Computed values

| crystal | space group | system | functional | work function [eV] |
|---|---|---|---|---|
| Ru2NiCu | R-3m | (11-20) surface, 7.8 Å film | PBE | 4.49 |
| CoAg | P-6m2 | (11-20) surface, 6.8 Å film | PBE | 4.26 |
| cubic PdAl₂ (311) | Fm3̄m | t_film = 8.9 Å | PBEsol | 4.39 |
| zirconium mononitride (ZrN) | - | thin film exposing the (101̄0) face, ~8 Å thick | r2SCAN | 3.63 |